At the DFT-r2SCAN level, ZnLa2Si in #11 shows an a-axis length of 6.130 Å, a cell length b of 4.173 Å and a lattice parameter c of 8.855 Å.
According to DFT-r2SCAN, Ni12Zr in #139 has an a-axis length of 8.016 Å and a lattice parameter c of 4.633 Å.
According to DFT-r2SCAN, Sc substituting for Hf (site 1 of 2) in Hf2TiNbSi8 in Pm (1 in 4) has an a-axis length of 7.203 Å, a cell length b of 3.611 Å, a lattice parameter c of 7.333 Å, a mean dopant-site bond length (CN = 10) of 2.776 Å and a volume change per atom of 0.312 %.
According to DFT-r2SCAN, HgMgSeTe in R3m has an a-axis length of 4.478 Å and a lattice parameter c of 21.66 Å.